r2SCAN meta-GGA gives a Zn atom (bonded to 5 O; 2.53 Å from the defect) at interstitial H (charge -1; as H on metal; nearest metals Ga at 1.6 Å, Zn at 1.8 Å, Zn at 2.5 Å, Ga at 2.6 Å and Zn at 2.7 Å) in a-InGaZnO4 obtained at a quenching rate of 3 K ps⁻¹ (remark: not checked against measurements; a learned potential made the glass; usually not the lowest form at this charge; without the cell's charged background, about 0.2 eV higher per unit of positive charge; with the core hole its sign may differ) an initial-state zinc 1s core-electron binding energy minus its mean value in the film without defects of -0.56 eV and an initial-state contribution to the Zn 1s binding energy shift, referenced to the same atom with no defect present of 0.06 eV.